First-principles data

compound & space group & functional & result \\
\hline
CsSbP2O7 & C2 & DFT-r2SCAN & magnetization M 0.00 μB per atom \\
ZnMnO2 & Pmn21 & a switching path (energies and Berry phases in r²SCAN) & intrinsic coercive field 16.2 MV/cm \\